Computed values

formula  space group  functional  net magnetic moment μ [μB per atom]
NaOsO3  Pm-3m, No. 221  r²SCAN  0.00